Simulation summary

According to HSE06, VIr3 (Pm-3m) has a density of states within about 0.2 eV of the Fermi energy of 0.349 states/eV per atom and a mean Fermi speed of 6.433 10⁵ m/s.